First-principles data

rhombohedral InRuF6 in R-3, #148 | r²SCAN | volume: 13.4 Å³ per atom
Ag6Zn12Al in R-3 | r²SCAN | volume: 15.5 Å³ per atom
La4Co2Sn5 in C2/m | r²SCAN | volume: 26.8 Å³ per atom
ScZr2Ru5Si2 in P4/mbm | r²SCAN | volume: 15.6 Å³ per atom
tetragonal Ag2MnAlTe4 in I-4, #82 | r2SCAN+rVV10 | volume: 30.3 Å³ per atom
Sc4Bi2SbTe in P2/m | r2SCAN+rVV10 | volume: 25.9 Å³ per atom
L12 Ni3Pd in Pm-3m | r²SCAN | volume: 11.7 Å³ per atom
tetragonal Fe2NiAl in P4/mmm, #123 | r²SCAN | volume: 11.8 Å³ per atom
monoclinic CaYAg6 in C2/m, #12 | r²SCAN | volume: 20.2 Å³ per atom
rhombohedral Na4GaNp3S8 in R-3m, #166 | r²SCAN | volume: 22.9 Å³ per atom
rhombohedral Na4Sc3AlO8 in R-3m, #166 | r²SCAN | volume: 11.1 Å³ per atom
monoclinic MnV3O8 in C2, #5 | r2SCAN+U | volume: 22.9 Å³ per atom